Computed values

PBEsol, quasi-harmonic to first order run on Zr3B4 [Immm] finished: mean linear thermal expansion at 300 K by PBEsol = 5.7 10⁻⁶/K, mean linear thermal expansion from 300 to 1000 K by PBEsol = 7.1 10⁻⁶/K, mean Grüneisen parameter at 300 K by PBEsol = 1.32, thermal pressure coefficient at 300 K by PBEsol = 3.39 MPa/K
PBEsol run on RuCu2Ga3 [Cmmm] finished: phonon-limited resistivity at 300 K along the best direction = 7.74 μΩ cm, ratio of the highest to the lowest resistivity by direction = 4.29, resistivity at 300 K of a square wire 8 nm wide = 12.0 μΩ cm
r2SCAN run on tetragonal VBaLiO4 [I-4, tetragonal] finished: volume = 15.5 Å³/atom
PBEsol, for the best-conducting or the mean polarisation run on orthorhombic Cu4BaRaAs4 [Cmmm, orthorhombic], wavelength: 633, thickness: 10 finished: energy of the lowest plasmon for the best-conducting or the mean polarisation = 1.55 eV